crystal  symmetry  system  functional  mean bond length at the Pt site for 8-fold coordination [angstrom]
Rh4Co2Al3Pt3  Cmmm  2 + 2 superlattice  PBEsol  2.708
Pt$_{2}$Rh$_{2}$CuAl$_{3}$  Pmmm  1 + 1 superlattice  r²SCAN  2.611